First-principles data

Crystal	Symmetry	Theory	Enthalpy of formation [eV per atom]
tetragonal BaRuRhP$_2$	I$\bar{4}$m2	PET-MAD-S 1.6 (machine-learned potential)	-1.12